{"compound": "bare Si0.5Ge0.5(100), with buckled dimers (p(2×2)) versus amorphous SiO2 with 4.1 OH per nm²", "system": "initial uptake of Si3H8 with no inhibitor, precursor at 10 Pa", "method": "transition-state theory on r2SCAN+rVV10 (no better than guessing on published processes)", "remark": "this method missed its lab check on sticking probabilities; first steps on ideal surfaces, not a film's selectivity; one patch of a glass that a learned potential made; the slab has a lower form; this approach missed its lab check on selectivity", "log10 of the uptake rate on bare SiGe over that on SiO2 (400 °C)": 10.8, "log10 of the uptake rate on bare SiGe over that on SiO2 (500 °C)": 8.8}